{"formula": "AuCuIn8Ni2", "sg": "No. 89", "xc": "DFT (PBEsol)", "bulk elastic modulus [GPa]": 87}